First-principles data

amorphous In-Ga oxide (In:Ga = 3:1), In atom (bonded to 5 O and 1 H; to 6 O without the defect; 2.01 Å from the defect) at an O vacancy holding one H (charge +1; as H on metal; the missing O was bonded to 1 In and 2 Ga; nearest metals Ga at 1.7 Å, In at 2.2 Å, Ga at 2.4 Å, Ga at 2.7 Å and Ga at 3.5 Å)
functional: r2SCAN
remark: not checked against measurements; a learned potential made the glass; without the cell's charged background, about 0.2 eV higher per unit of positive charge; with the core hole its sign may differ
initial-state In 1s binding-energy shift (relative to its element's mean in the defect-free film): 0.51 eV
initial-state In 1s binding-energy shift (relative to the same atom without the defect): 0.31 eV

free-standing rs-MgO(100) (bulk space group Fm-3m, thickness of 8 cation layers), 2×2 cell, with 1 × (O replaced by 2 Cl) on each face per 35 Å² cell
functional: r²SCAN+rVV10
remark: not checked against measurements
surface energy (mean of both faces, relative to the crystal and free HCl and H2O at 0 K): 1.08 J/m²
energy relative to the bulk rock salt (Fm-3m) phase and free HCl and H2O at 0 K: 147.1 meV per cation
energy change from the bare film (per O replaced by 2 Cl, taking up HCl and giving off H2O, negative if favorable): -0.455 eV
magnitude of the difference between its faces' vacuum levels: 0.00 eV
change in ionisation energy from the bare film (from the bulk band edge, mean of both faces): 3.15 eV

anatase TiO2 with 1 Hf for Ti in 8 formula units, (101) film at -2% biaxial strain, space group Cm
functional: PBEsol
remark: not checked against measurements
strain energy relative to the stress-free cell: 22.5 meV per formula unit
mean in-plane stress (positive if tensile): -4.9 GPa

1H-MoS2 monolayer, free-standing, with one top-side S point vacancy and one Na atom
functional: HSE06+rVV10 on r²SCAN+rVV10 geometries
remark: the same calculation in r2SCAN+rVV10 missed its lab check
binding energy (at its deepest site, against the free atom, positive if bound): 2.63 eV
energy relative to the free atom (at the transition state for passing through): 4.85 eV
energy relative to an adatom on the pristine sheet (at its deepest site): -1.16 eV
energy relative to an adatom on the pristine sheet (at the transition state for passing through): 6.32 eV

a fault with a vector of about [0.32 -0.5 0.18], which began as the Al-rich antiphase boundary on (1 0 1) with displacement vector 1/2[1 -1 0] in L12 Al3Sc
functional: r2SCAN
remark: not checked against measurements; it slid to another displacement vector as it relaxed
antiphase boundary energy (at the chemical potential of elemental Al): 0.460 J/m²

gaseous RuCl⁺, cation of: ruthenium monochloride
functional: ωB97M-V//ωB97X-D3(BJ)
ground-state spin multiplicity: 5

substrate-free ZrO2 film 5 cation layers thick, cut parallel to the (-111) plane of the monoclinic P21/c crystal, O → 2 F substitution, 1 per 44 Å² on each side
functional: one-shot HSE06 on r²SCAN+rVV10 orbitals and geometries
remark: not checked against measurements; the k-mesh can miss a band edge
electron affinity (from the bulk band edge, mean of both faces): 2.76 eV

pre-reaction complex of the gas-phase oxidative addition Ni(PF3)3 + Si2H6 → Ni(SiH3)2(PF3)3, calculated as a singlet
functional: ωB97X-D3(BJ)
Si-Si distance (bond that the reaction breaks): 2.32 Å
Si-Si Mayer bond order (bond that the reaction breaks): 0.93
Ni-Si distance (shorter bond that the reaction forms): 2.45 Å
Ni-Si Mayer bond order (shorter bond that the reaction forms): 0.45
Ni-Si distance (longer bond that the reaction forms): 3.51 Å
Ni-Si Mayer bond order (longer bond that the reaction forms): 0.05

HCOOH on the (110) surface of molybdenum
functional: RPBE//rev-vdW-DF2
remark: the same calculation in rev-vdW-DF2 missed its lab check
adsorption energy (negative if bound): -0.67 eV
formation energy (against H2O(g), CH4(g) and H2(g)): 1.46 eV

Ga-N bond breaking by Cl⁻(aq) in GaN modeled as a Ga(OH)2(H2O)-NHGa(OH)2(H2O) cluster, extra explicit waters: 3, etchant: 1 M, path: new group binds to the metal first
functional: PBE0-D3(BJ)/SMD//B3LYP-D4
remark: this method missed its lab check; includes the metal's uptake of water; the metal may hold too few waters; forms with a further bridge, which can be much lower, were left out
Gibbs energy of the reactant complex relative to the separated reactants (25 °C): -6.5 kJ/mol
Gibbs energy of the intermediate relative to the separated reactants (with the bond whole and a new group other than water on the metal, 25 °C): -16.5 kJ/mol
Gibbs energy of the second transition state relative to the separated reactants (Ga-N breaks, 25 °C): 40.4 kJ/mol
Gibbs energy of the product complex relative to the separated reactants (25 °C): -30.5 kJ/mol

in-layer Se_int in 2H-WSe2 (free-standing monolayer, εxx = εyy = +4%)
functional: HSE06
remark: the same atoms are lower as another defect; may be a broken-symmetry spin state; such sites, shapes and spins missed their lab check
net spin moment (charge 0): 0.0 μB
net spin moment (charge -1): 1 μB

solid C8H12Ge (SMILES C=[CH][Ge]([CH]=C)([CH]=C)[CH]=C), molecular crystal, space group Pbca, 8 formula units per primitive cell, hypothetical packing copied from the Si analogue
functional: r²SCAN-D4//rev-vdW-DF2
remark: the same calculation in rev-vdW-DF2 missed its lab check on differences between like compounds
static sublimation energy (no vibrations): 66.1 kJ/mol
sublimation enthalpy at 298 K (estimated as the static energy minus 2RT): 61.1 kJ/mol
D4 dispersion part of the static sublimation energy: 42.3 kJ/mol

aqueous cleavage of the Si-F bond of Si(OH)3-F by water (helped by NH4⁺), 3 extra explicit H2O, [etchant] = 1 M, associative pathway
functional: DLPNO-CCSD(T)/CBS//B3LYP-D4 plus ωB97M-V/SMD solvation
remark: this method missed its lab check
Gibbs energy of the reactant complex relative to the separated reactants (25 °C): 16.3 kJ/mol
Gibbs energy of the first transition state relative to the separated reactants (Si-O forms, 25 °C): 45.6 kJ/mol
Gibbs energy of the first intermediate relative to the separated reactants (adduct, 25 °C): 43.8 kJ/mol
Gibbs energy of the second intermediate relative to the separated reactants (adduct, 25 °C): 58.9 kJ/mol
Gibbs energy of the third transition state relative to the separated reactants (Si-F breaks and 2 H transfers, 25 °C): 89.8 kJ/mol
Gibbs energy of the product complex relative to the separated reactants (25 °C): 48.1 kJ/mol

non-crystalline TiO2, one H2O molecule, lowest-energy site in one cell, centered 1.9 Å from the nearest atom of the pristine glass, shortest contact H–O 1.45 Å
functional: r²SCAN+rVV10
remark: not checked against measurements; a learned potential made the glass; for the intact gas, which may also react with the glass
solution energy (from the free gas, negative if bound): -0.72 eV
zero-point correction to the solution energy: 0.12 eV

gaseous Ru(dmpd)2, name: bis(2,4-dimethylpentadienyl)ruthenium
functional: binary-encounter-Bethe (BEB) theory on Hartree-Fock orbitals with an ωB97M-V threshold
remark: not checked against measurements; Hartree-Fock's electronic state may differ from DFT's
total electron-impact ionization cross section at 50 eV: 37.3 Å²
total electron-impact ionization cross section at 70 eV: 39.5 Å²
total electron-impact ionization cross section at 100 eV: 38.4 Å²
total electron-impact ionization cross section at 200 eV: 30.5 Å²
total electron-impact ionization cross section at 500 eV: 17.9 Å²
total electron-impact ionization cross section at 1000 eV: 10.9 Å²

gaseous SiH2Me, name: dihydrido(methyl)silicon
functional: ωB97X-D3(BJ)
zero-point energy: 1.407 eV
lowest harmonic wavenumber: 188 cm-1
highest harmonic wavenumber: 3154 cm-1

clean a-HfO2, reaction Hf(OCH3)3* + CH3OH(g) → Hf(OCH3)4* + H* (on O) at a top Hf atom (originally bonded to 5 O), periodic surface cell, 1.19 nm² in area
functional: HSE06-D3(BJ)//r²SCAN+rVV10
remark: not checked against measurements; a state may be metastable; one patch of a glass that a learned potential made
reaction energy of the ligand's uptake: -0.59 eV

hydrogen-passivated Ge(100)-2×1 surface with one hydrogen atom on each dimer atom, etch step (*Ge)GeF3 + H2O(g) → *GeH + GeF3(OH)(g) (H2O breaking the last Ge-Ge back bond; once the site has reacted with 2 HF), simulation box with 1.28 nm² in-plane area
functional: HSE06-D3(BJ)//r²SCAN+rVV10 with a ωB97M-V cluster correction
remark: not checked against measurements
adsorption energy before reaction (negative if bound): -0.31 eV

Ru monomer on W(110) with a quarter of the first-layer atoms replaced by Mn
functional: PBEsol
remark: not checked against measurements; the added element's arrangement is assumed
hopping diffusion barrier in the easiest direction: 0.921 eV

the aqueous cleavage of the Ti-O bond of Ti(OH)3-OTi(OH)3 (a cluster model of TiO2) by HCl, 3 further explicit waters, etchant at 1 mol/L, its parts already together, a path on which the metal first binds the new group
functional: r²SCAN-D4/SMD//B3LYP-D4
remark: this method missed its lab check; includes the metal's uptake of water; the metal may hold too few waters; forms with a further bridge, which can be much lower, were left out
Gibbs energy of the reactant complex relative to the separated reactants (25 °C): -23.2 kJ/mol
Gibbs energy of the first transition state relative to the separated reactants (Ti-Cl forms, 25 °C): -8.0 kJ/mol
Gibbs energy of the first intermediate relative to the separated reactants (with the bond whole and a new group other than water on the metal, 25 °C): -17.8 kJ/mol
Gibbs energy of the second transition state relative to the separated reactants (H transfer, 25 °C): 16.9 kJ/mol
Gibbs energy of the second intermediate relative to the separated reactants (with the bond whole and a new group other than water on the metal, 25 °C): 9.7 kJ/mol
Gibbs energy of the third transition state relative to the separated reactants (Ti-O breaks, 25 °C): 29.6 kJ/mol

SiC (space group P63mc), stacking fault (4,2) on (0001), 4H polytype, Zhdanov numbers counted towards the Si face
functional: r2SCAN
expansion normal to the fault: -0.008 Å
step in an electron's potential energy across the fault (going towards the cation face): -0.128 eV

gaseous O2, name: oxygen
functional: B2GP-PLYP-D3(BJ)//ωB97X-D3(BJ)
adiabatic ionization energy: 12.18 eV
adiabatic electron affinity: 0.33 eV

C at the asymmetric 52.2° grain boundary (3 -4 0)/(2 -11 10) (Σ75) in CsCl-type RuAl, lowest arrangement found, 1.5 solute atoms per nm²
functional: RPBE
remark: not checked against measurements
segregation energy from its most stable site in bulk RuAl (negative if bound) (mean per solute atom): -1.39 eV

YNi2 (space group Fd-3m, cubic), r2SCAN-relaxed structure
functional: r²SCAN + spin-orbit coupling + Boltzmann transport with a constant relaxation time
remark: the same calculation in r2SCAN missed its lab check on Hall coefficients for a constant mean free path; the mean Hall coefficient's sign depends on the scattering that is assumed
ordinary weak-field Hall coefficient at 295 K (negative if electron-like): 3.11 ×10⁻¹⁰ m³/C